Computed values

We ran LDA on the (110) BiCdClS2 surface (C2/m) (11.3 Å thick film) and found that its valence band maximum below the vacuum level is 6.22 eV.